| Crystal | Symmetry | System | Functional | Remark | Result |
|---|---|---|---|---|---|
| Se9 V2 | C2/c | neutral selenium vacancy, Wyckoff position 8f (0.06, 0.15, 0.96), in the Se-rich limit | r²SCAN+rVV10 | - | unrelaxed formation energy 1.46 eV; change of net moment 0.0 μB |
| C16H20CoN14S2(111) slab | P-1 | S (out of HNS) termination above CH, HN (out of HNS) and CH2, from the bulk band edges | r²SCAN+rVV10 | - | ionization energy 5.50 eV |
| full-Heusler Fe2TiSn | - | neutral iron vacancy, iron-rich environment | r2SCAN | - | unrelaxed formation energy 0.30 eV; change of net moment 2.3 μB |
| Ca1 Pd1 Si1 | P21/c | dilute-limit Ga incorporation | r2SCAN | it replaces Si; with a chemical potential of -0.62 eV for the replaced atom | heat of solution from its element -0.56 eV |
| orthorhombic GeS | Pnma | F on S's site | r²SCAN+rVV10 with HSE06 band edges | - | zero phonon line (hole capture at charge -1) 0.91 eV; relaxation energy (hole capture at charge -1) 0.40 eV; mean phonon energy (hole capture at charge -1) 19 meV; lower bound on the Huang Rhys factor (hole capture at charge -1) 20.7; classical barrier to nonradiative capture (hole capture at charge -1) 0.16 eV; emission peak if radiative (hole capture at charge -1) 0.51 eV |
| F2 H1 Li1(01-12) slab | R-3m | F termination above LiH, from the bulk band edges | HSE06 | - | ionization energy 10.52 eV |
| hexagonal CdTe | - | substitutional chromium impurity at the cadmium site | r²SCAN+rVV10 with HSE06 band edges | - | zero phonon line (electron capture at charge +1) 1.27 eV; relaxation energy (electron capture at charge +1) 0.16 eV; mean phonon energy (electron capture at charge +1) 15 meV; lower bound on the Huang Rhys factor (electron capture at charge +1) 10.5; classical barrier to nonradiative capture (electron capture at charge +1) 1.91 eV; emission peak if radiative (electron capture at charge +1) 1.11 eV |
| N1 Ti3 Zn1 | Pm-3m | dilute substitutional oxygen impurity at the nitrogen site | r2SCAN | with a chemical potential of -4.36 eV for the replaced atom | heat of solution from its element -5.68 eV |
| chalcopyrite AgGaS2 | I-42d | substitutional fluorine impurity at the sulfur site, defect formation energy minimized over growth conditions | r²SCAN with HSE06 band edges | - | formation energy with Fermi level at valence band top (charge +1) 0.05 eV; formation energy with Fermi level at valence band top (charge -1) 3.34 eV |
| ZnS2 | Pa-3 | (100) surface, ending in S over Zn, from the bulk band edges | HSE06 | - | ionization energy 5.69 eV |
| As2 Ga2 Sr1 | P2/m | electron self-trapping | r2SCAN | no self-trapped carrier was found | trapping energy 0.00 eV |
| 3C-SiC | - | aluminum-aluminum pair (Al(Si)–Al(Si)) | r2SCAN | - | binding energy (positive if they attract) (Al_Si(-1) + Al_Si(-1) → Al_Si–Al_Si(-2)) -0.47 eV |
| N2 Se2 Sn1(001) slab | C2/m | Se termination above Sn and, on the other side, N termination above N | r²SCAN+rVV10 | - | mean surface energy 0.075 J/m²; cleavage energy 9.3 meV/Å²; mean tensile surface stress averaged over directions 0.0 N/m |
| Bi2Se2S | R-3m | neutral Se vacancy, Se-rich | r²SCAN+rVV10 | - | defect formation energy 1.93 eV |
| GdTi0.625Ga0.375O3 | Pnma | random alloy | r²SCAN+U | - | energy of formation -3.35 eV/atom |
| B2 Co1 Fe1 Y1(001) slab | I-4m2 | a half-occupied layer of Y termination above B | r2SCAN | - | outer atoms move out from slab middle (Y) -0.36 Å |